DFT-LDA gives a two-dimensional (2D) nanosheet of GeSb2SeTe3 (R3m) (thickness 1 layer) (remark: doubtful) a valence band maximum below the vacuum level of 4.67 eV.